Crystal, Space group, Case, Theory, Remark, Substitution energy [eV]
Ga₂Ru₂Sc, "P4/mbm, no. 127", "cadmium dopant on a gallium site, site fraction 1/12", r2SCAN, -, 1.49
PdZrAs, "P6₃/mmc, no. 194", "zinc dopant on a palladium site, site fraction 1/12", BEEF-vdW, -, 1.23
InAuHf, "Cmcm, no. 63", "zinc dopant on a gold site, site fraction 1/10", PET-OMat-S (machine-learned potential), -, 0.92
Sn₃Ge₂Si₇, "P3m1, no. 156", "gallium dopant on a tin site (site 3 of 3), site fraction 1/9", HSE06, doubtful: it includes the strain energy of another functional's geometry, 0.10
AuTi₄C₂As, "P6̄m2, no. 187", "copper dopant on a gold site, site fraction 1/4", MACE-MPA-0 (machine-learned potential), -, 0.87
ordered ZrS₁.₅Se₀.₅, "C2/m, no. 12", "tellurium dopant on a selenium site, site fraction 1/6", LDA, doubtful: it includes the strain energy of another functional's geometry, 0.80
fluorite-type Sn₂Pt, -, "molybdenum dopant on a tin site, site fraction 1/16", r2SCAN, doubtful, 1.52
Sn₄AlAg₃Sr₂, "C222, no. 21", "europium dopant on a strontium site, site fraction 1/6", MACE-MPA-0 (machine-learned potential), -, 0.03
Pt₃MgO₆, "Cmmm, no. 65", "lithium dopant on a magnesium site, site fraction 1/4", PET-OMat-S (machine-learned potential), -, 2.11
La8Rh5Ag, I-4, "Cu substituting for Rh (site 2 of 2), 1 in 10", r2SCAN, doubtful, 1.66
Cu₂La₂O₅, "Pbam, no. 55", "lutetium dopant on a lanthanum site, site fraction 1/8", PET-OMat-S (machine-learned potential), -, 0.05
CsCl-type RuSi, Pm-3m, "Rh substituting for Si, 1 in 16", r2SCAN+D3(BJ)-ATM, -, 2.19
Al₂GaIn₂As₅, "I4̄m2, no. 119", "zinc dopant on an aluminum site, site fraction 1/6", r2SCAN+D3(BJ)-ATM, -, 1.28
Rh₇Ru₅, "P2/m, no. 10", "nickel dopant on a rhodium site (next to 5 Rh and 7 Ru), site fraction 1/14", PET-OMat-S (machine-learned potential), -, 0.27
ordered Hf₁.₅Zr₀.₅N, "C2/m, no. 12", "carbon dopant on a nitrogen site (next to 4 Hf and 2 Zr), site fraction 1/12", SOGGA, doubtful: it includes the strain energy of another functional's geometry, 2.11
Al₂In₄NP₅, "Pm, no. 6", "silicon dopant on a phosphorus site (site 4 of 5), site fraction 1/10", vdW-DF-cx, doubtful: it includes the strain energy of another functional's geometry, 1.71
chalcopyrite AgAlS2, I-42d, "Sn substituting for Ag, 1 in 8", BEEF-vdW, -, 1.90
NbTe₄, "C2/c, no. 15", "barium dopant on a niobium site, site fraction 1/6", MS0, doubtful: it includes the strain energy of another functional's geometry, -0.47
KRb₂As, "P6₃/mmc, no. 194", "phosphorus dopant on an arsenic site, site fraction 1/8", SCAN+rVV10, doubtful: it includes the strain energy of another functional's geometry, 0.39
Pb₇F₁₂Br₂, "P6̄, no. 174", "tin dopant on a lead site (4-fold site), site fraction 1/14", PET-MAD-S 1.6 (machine-learned potential), -, 0.54
Cs₂As₃, "Fmmm, no. 69", "lead dopant on an arsenic site (site 2 of 2), site fraction 1/18", PBEsol, -, 0.83
NiPtY₂C, "P4/mmm, no. 123", "manganese dopant on a nickel site, site fraction 1/6", MACE-MPA-0 (machine-learned potential), -, 0.29
MgPt2In, P4/mmm, "Ag substituting for Pt, 1 in 16", PBEsol, -, 1.27
Ni2Ge, P63/mmc, "Co substituting for Ni (14-fold site), 1 in 24", r2SCAN, -, 0.51